Crystal, Symmetry, Case, Functional, Surface energy relative to the bulk and H2 molecules [J/m²]
alpha-Sn, Fd-3m, "(311) surface, 11.8 Å film with H-terminated surfaces", DFT-PBE, 0.603
SnGe4, C2/m, "(100) surface, 12.1 Å film, hydrogen-capped", MACE-MPA-0 (machine-learned potential), 0.386
zinc blende SiGe, -, "(110) surface, 3.9 Å film with H-terminated surfaces", PET-MAD-S 1.6 (machine-learned potential), 0.310
SnSi7, Cmm2, "(010) surface, 19.0 Å film with H-terminated surfaces", DFT-PBEsol, 0.387